DFT results

At the PET-OMat-S (machine-learned potential) level, ScIr3B2 [P6/mmm] shows an energy of formation of -0.62 eV/atom.

According to RPA@r2SCAN, Mo2RhCo [I4/mmm] has an energy of formation of -0.02 eV/atom.

At the DFT (LDA) level, Ir3Rh3Sn2 [R-3m] ((1,1) superlattice) (remark: doubtful: it includes the strain energy of another functional's geometry) shows an energy of formation of -0.08 eV/atom.

At the DFT-PBEsol level, Hf2CoSb [P2_1/m] shows an energy of formation of -0.52 eV/atom.

According to mBEEF, Ti2Pd2SiGe [P2_1/m] ((2,2) superlattice) (remark: doubtful: it includes the strain energy of another functional's geometry) has an energy of formation of -0.86 eV/atom.

At the DFT (r2SCAN) level, In4P2AsSb [I-4] shows an energy of formation of -0.32 eV/atom.

According to AM05, CsAuCl4 [C2/c] (remark: doubtful: it includes the strain energy of another functional's geometry) has an energy of formation of -1.00 eV/atom.

According to optPBE-vdW, Ti4Fe2IrRh [P4/mmm] (1 + 1 superlattice) has an energy of formation of -0.63 eV/atom.